Simulation summary

Crystal	Symmetry	System	Method	Remark	Result	experiment
PbSnSSe	No. 160	-	PET-OMAD-S (machine-learned potential)	without LO-TO splitting	highest Γ-point phonon frequency 183 cm^-1	-
WC-type molybdenum monocarbide(11-20)	-	4.4 Å thick film	DFT-PBEsol	-	vacuum work function 4.30 eV	MoC (phase not stated): work function 3.8 eV
Ga<sub>2</sub>AlP<sub>2</sub>As(010)	No. 44	5.9 Å thick film	DFT-PBEsol	-	theoretical band gap E<sub>g</sub> 0.20 eV	-
Cd<sub>2</sub>SSe	No. 160	As-for-S substitution (As<sub>S</sub>), +0.5% (0001) biaxial strain ({111} of the parent cubic lattice), 1 out of 7 replaced	DFT-PBE	doubtful: it includes the strain energy of another functional's geometry	substitutional energy 2.32 eV	-
In<sub>6</sub>C<sub>3</sub>Te<sub>2</sub>S	No. 8	-	revPBE+D3(BJ)	-	cell volume per atom 23.4 A^3/atom	-
Hf<sub>2</sub>NbTa<sub>2</sub>C<sub>5</sub>	No. 44	-	PET-MAD-S 1.6 (machine-learned potential)	-	ΔH<sub>f</sub> -0.90 eV atom⁻¹	-
3C-carborundum	No. 216	-	DFT (LDA)	-	frequency of the highest optical mode at Γ in the computed cell 834.2 cm^-1	-
Mo<sub>4</sub>S<sub>6</sub>TeSe	No. 8	neutral Se antisite on the S site (Se<sub>S</sub>) (site 4 of 6), relative to the pure elements, supercell of 24 atoms	PBE+D3(BJ)	-	defect formation enthalpy ΔH<sub>f</sub> 0.43 eV	-
Mg2Hg2S3Se	R3m	(11-20) surface, 4.2 Å film	DFT-r2SCAN	-	E<sub>surf</sub> 0.28 J/m²	-
WMoSe<sub>4</sub>	No. 59	nanosheet, thickness of 2 layers	DFT (LDA)	-	electron affinity χ 4.23 eV	-
FeNiB2	I-4m2	(100) surface, 7.4 Å film	DFT-PBE	-	density of states within about 0.2 eV of the Fermi energy 0.573 states/eV per atom; electron spin polarization in an energy window around E<sub>F</sub> -25.54 %; highest spin moment of any atom 1.688 μ_B	-
Sn<sub>2</sub>Si<sub>3</sub>Ge<sub>5</sub>	No. 5	-	DFT-r2SCAN	-	cell volume per atom 23.9 A^3/atom	-
Pb4SnS2Se3	R-3m	(11-20) surface, 6.5 Å film	DFT-PBEsol	doubtful: it includes the strain energy of another functional's geometry	E<sub>surf</sub> 0.63 J/m²	-
2H-gallium monosulfide	-	nanosheet, thickness of 3 layers	DFT (LDA)	-	VBM depth below vacuum 5.86 eV	GaS (P63/mmc): ionisation energy 6.5 eV
Ni2GeSi	P21	(100) surface, 9.3 Å film	revPBE	-	density of states within about 0.2 eV of the Fermi energy 0.409 states/eV per atom	-
YCo5	P6/mmm	Fe substituting for Co (6-fold site), 10% Fe	DFT-PBEsol	-	density of states within about 0.4 eV of the Fermi energy 1.253 states/eV per atom; electron spin polarization in an energy window around E<sub>F</sub> -66.94 %; net spin magnetic moment per cell 15.42 μ_B; highest spin moment of any atom 2.493 μ_B	-